DFT results

compound	symmetry	system	functional	remark	result
AlSe2TaTe2	-	2D sheet, +3% uniaxial strain along the shortest lattice vector	GGA-PBEsol	doubtful	vacuum work function 4.9 eV
hafnium aluminum nitride Hf4AlN3	P63/mmc	-	GGA-PBE	-	density of electronic states g(E) within roughly 0.4 eV on either side of the Fermi level 0.221 states/eV per atom